Al5GaAs3Sb3 in Pm, no. 6, neutral Sb vacancy defect (Vac_Sb) (site 3 of 3), 24 atoms per supercell, pure elements as reference
functional: MS2
remark: doubtful: it includes the strain energy of another functional's geometry
ΔE_f: 3.62 eV

Ti4Nb4Zn in I4/mmm, (100) surface, 9.4 Å film
functional: r²SCAN
surface energy: 2.18 J/m^2

Zn2HgCdTe4 in Cm, no. 8
functional: HSE06
a: 16.63 Å
b: 4.479 Å
lattice parameter c: 7.778 Å
density ρ: 6.172 g/cm^3
average distance from each atom to its closest neighbor: 2.711 Å
interaxial angle β in the conventional cell: 117.6 °

IrTi4Zr in C2/m, no. 12, (010) surface plane, slab thickness = 6.7 Å
functional: HSE06
average DOS within approximately ±0.2 eV of the Fermi level: 0.897 states/eV per atom

Ga2InMg9 in P4/mmm, no. 123, Ge replacing Ga (Ge_Ga), 1/8 substitution
functional: PET-MAD-S 1.6 (machine-learned potential)
substitutional energy: -0.03 eV

WTa2N3 in P-6m2, no. 187, (11-20) surface plane, slab thickness = 8.7 Å
functional: r2SCAN+SOC
remark: doubtful: it includes the strain energy of another functional's geometry
surface energy: 2.61 J/m^2

RbKAuAs in Ama2, (110) surface, 12.1 Å film
functional: r²SCAN
conduction band minimum below the vacuum level: 2.29 eV

Sn2TaSSe5 in P3m1, no. 156, Sb replacing Sn (Sb_Sn) (next to 6 Se), 1/8 substitution
functional: optB88-vdW
remark: doubtful: it includes the strain energy of another functional's geometry
substitutional energy: 0.68 eV